With ωB97X-D3(BJ), we obtain for the gas-phase reaction Hf(N(CH3)2)4 + Si(OH)(NH2)3 → Hf(OSi(NH2)3)(N(CH3)2)3 + HN(CH3)2 (second reactant: a molecular model of a silanol on nitride; surface modeled: silicon nitride) a Hf-N distance (reacting bond in the first reactant) of 2.05 Å, a Hf-N Mayer bond order (reacting bond in the first reactant) of 1.04, a Hirshfeld charge on the Hf in the first reactant of 0.70 e, a H-O distance (reacting bond in the second reactant) of 0.96 Å and a H-O Mayer bond order (reacting bond in the second reactant) of 0.94.